DFT results

TiRuFeGe (F-43m, no. 216), -1.5% strain applied along the [001] axis
functional: HSE06 hybrid DFT
remark: without LO-TO splitting
ω_max(Γ): 300 1/cm

HfTiN2S (I4mm), +1% biaxial strain in the (001) plane, other dimensions held
functional: PET-OMAD-S (machine-learned potential)
remark: without LO-TO splitting
ω_max(Γ): 641 1/cm

L12 Ni3Ge, under uniaxial strain of +1.6% in the [111] direction, other dimensions fixed
functional: DFT-LDA
remark: without LO-TO splitting
ω_max(Γ): 299 1/cm

K2PdH2 (I4/mmm, no. 139)
functional: PET-OMat-S (machine-learned potential)
remark: without LO-TO splitting
ω_max(Γ): 1637 1/cm